Calculated properties

r²SCAN+D3(BJ)-ATM+SOC predicts that Au substituting for Pd (next to 1 As) in V2Pd8As (space group P-1) (1 in 24) has a density of states within about 0.4 eV of the Fermi level of 0.717 states/eV per atom. MS0 predicts that CaIn2Zn4 (space group No. 139) (remark: doubtful) has a density of states within about 0.4 eV of the Fermi level of 0.348 states/eV per atom.